{"formula": "configuration 393008 of the +2 charge state of the defect formed by inserting 1 carbon atom(s) and 1 silicon atom(s) into the Si lattice", "xc": "PBEsol", "energy from the start [eV]": 0.11}
{"formula": "SiC: 4H-SiC with 3 C and 1 O added, and 2 Si removed, structure a258b6", "xc": "PBEsol", "energy from the start [eV]": -1.38}